Calculated properties

the electron-induced loss of a singly charged fluorine cation from gas-phase IrOF$_{3}$ leaving neutral IrOF$_{2}$ and 2 free electrons was studied in ωB97M-V//ωB97X-D3(BJ) (remark: not checked against measurements), where its 0 K thermochemical threshold energy equals 20.26 eV.

gaseous AlH(NCO) (name: hydrido(isocyanato)aluminium) was studied in binary-encounter-Bethe (BEB) theory on Hartree-Fock orbitals with an ωB97M-V threshold (remark: not checked against measurements), where its peak total electron-impact ionisation cross-section equals 7.51 Å² and its electron kinetic energy at the ionisation cross-section peak (E$_{peak}$) equals 74 eV.

Within harmonic transition-state theory on optB88-vdW//rev-vdW-DF2, the bond scission of adsorbed CF$_{3}$C(O)CC(O)O that gives CF$_{2}$C(O)CC(O)O* and F* on copper (111) (remark: the same calculation in rev-vdW-DF2 missed its lab check on barriers) is found to have a log10 of the rate constant of the forward reaction in s⁻¹ at 200 °C of 4.8, a log10 of the rate constant of the forward reaction in s⁻¹ at 300 °C of 6.3, a log10 of the rate constant of the forward reaction in s⁻¹ at 400 °C of 7.3 and a log10(k$_{rev}$/s⁻¹) at 300 °C, per site at unit coverages of 11.0.

the RP-type layered perovskite Ba$_{4}$Hf$_{3}$O$_{10}$ (SG I4/mmm, stress = 0, ideal RP axes a ≤ b) was studied in r2SCAN+rVV10 (remark: this method missed its lab check), where its soft-mode frequency (E ∥ a) equals 114 cm-1, its frequency of the soft mode polarized along b equals 114 cm-1, its soft-mode frequency ω$_{s}$ in the c direction equals 126 cm-1, its soft-mode fraction of the ionic dielectric constant along a equals 0.17, its soft-mode fraction of the ionic dielectric tensor component ε$_{ion}$,bb equals 0.17 and its soft-mode fraction of the ionic dielectric constant along c equals 0.29.

Within r²SCAN, interfacial H in the Al(111)/Ti-TiN(111) coincidence interface (Ti-terminated TiN) (Γ = 1/0.90 atoms/nm², 13:12 interface supercell, twisted by 16.1°, TiN lattice strained -1.7% and -1.7%) (remark: not checked against measurements; an idealized interface, with no sites tried inside the TiN; the fracture surfaces are metastable; the conductor would break within itself first) is found to have a free surface segregation energy, bulk Al interstitial site → TiN fracture surface (negative when surface-bound) of -2.14 eV.

gaseous MnCp2⁺ (cation of: bis(cyclopentadienyl)manganese) was studied in ωB97M-V//ωB97X-D3(BJ), where its multiplicity of the most stable spin state equals 3.

Within r²SCAN, an Al-on-Si substitution (Al$_\text{Si}$) in ZrSi$_{2}$ (space group Cmcm) (Si 4c site with nearest-neighbor Si at 2.60 Å) is found to have a point-defect relaxation volume from a 216-site supercell calculation of 2.4 Å^3, a d$_{min}$(defect–Si) of 2.62 angstrom and a Bader charge on the Al point-defect atom of 0.90 e.

the TiCl$_{3}$ + Cl channel of gas-phase TiCl$_{4}$ dissociation was studied in ωB97M-V//ωB97X-D3(BJ) (remark: not checked against measurements; unsure, as CCSD(T) disagrees), where its BDE(0 K) equals 3.61 eV.

Within scalar-relativistic ωB97M-V, a pair of neutral He atoms in vacuum (lowest-energy electronic solution found, vs. two non-interacting atoms) (remark: the same calculation in r2SCAN missed its lab check on noble gases' repulsion below 80 eV) is found to have a pair interaction energy at an interatomic distance of 0.25 Å of 88.12 eV, a pair interaction energy at an interatomic distance of 0.3 Å of 65.17 eV, a pair interaction energy at an interatomic distance of 0.35 Å of 50.87 eV, a pair interaction energy at an interatomic distance of 0.4 Å of 40.59 eV, a pair interaction energy at an interatomic distance of 0.45 Å of 32.97 eV and a pair interaction energy at an interatomic distance of 0.5 Å of 27.11 eV.

the gas-phase dissociation SiMe(NH2) → Si(NH2) + CH3 was studied in B2GP-PLYP-D3(BJ)//ωB97X-D3(BJ) (remark: not checked against measurements), where its BDE(0 K) equals 3.02 eV.

Within rev-vdW-DF2, H$_{2}$O/CoSi$_{2}$(111) (Si-terminated) is found to have a ΔE$_{ZPE}$,ads of 0.07 eV, a Bader charge on the adsorbate (net) of -0.02 e, a work function shift on adsorption at 1 adsorbate per 1.12 nm² of -0.50 eV and a highest harmonic vibrational frequency of the adsorbate of 3550 cm-1.

Within scalar-relativistic PBE0, a neutral As atom interacting with a neutral Sr atom in vacuum (lowest-energy state found, classical scattering from the repulsive branch, as a function of c.m. collision energy) (remark: not checked against measurements) is found to have a σ$_{MT}$(E = 100 eV) of 4.58 Å², a σ$_{MT}$(E = 300 eV) of 2.76 Å², a σ$_{MT}$(E = 1000 eV) of 1.46 Å² and a σ$_{MT}$(E = 3000 eV) of 0.770 Å².